Compound; Space group; System; Method; Remark; Result
CrCo4Ga3; P4/mmm; Sn substituting for Ga (14-fold site), 16.7% Sn; DFT (PBEsol); doubtful: the average over energy may be far from the value at the Fermi level itself, and can even change the other way; spin polarization P close to the Fermi level 37.63 %
Zr3TaPt2Ge4; Cm; -; SevenNet-0 (machine-learned potential); -; "modulus of rigidity (Hill average) 21.46 GPa; Hill-averaged Young's modulus 61.12 GPa; Γ-point frequency of the computational cell's topmost phonon branch 263.8 cm^-1; ν (Hill average) 0.424; vL (polycrystal) 3.953 km s⁻¹; isotropic aggregate VS 1.434 km s⁻¹"